CsTaF6 in R-3m, on the lattice of RbTaF6 by DFT-PBEsol -> onset of the high-absorption region (α ≥ 10/μm) 6.634 eV, reflectance (589 nm) 4.910 %, real refractive index (589 nm) 1.569, optical constant k at λ = 589 nm 0.000, real refractive index (193 nm) 2.094, optical constant k at λ = 193 nm 0.012
tetragonal RbKCdO2 in I4mm, +3% (001) biaxial strain, out-of-plane dimension fixed by DFT-HSE06 -> onset of the high-absorption region (α ≥ 10/μm) 4.190 eV, reflectance (589 nm) 7.496 %, real refractive index (589 nm) 1.754, optical constant k at λ = 589 nm 0.000, real refractive index (193 nm) 1.474, optical constant k at λ = 193 nm 1.254
monoclinic TiSeS4 in P2/m, -3.6% (100) biaxial strain, out-of-plane dimension fixed by HSE06+D3 -> onset of the high-absorption region (α ≥ 10/μm) 1.611 eV, reflectance (589 nm) 50.84 %, real refractive index (589 nm) 4.285, optical constant k at λ = 589 nm 2.633, real refractive index (193 nm) 1.618, optical constant k at λ = 193 nm 2.761
monoclinic SrMgO4 in C2, +1.5% (100) biaxial strain, out-of-plane dimension fixed by DFT-PBEsol -> onset of the high-absorption region (α ≥ 10/μm) 3.429 eV, reflectance (589 nm) 10.77 %, real refractive index (589 nm) 1.977, optical constant k at λ = 589 nm 0.000, real refractive index (193 nm) 2.262, optical constant k at λ = 193 nm 0.225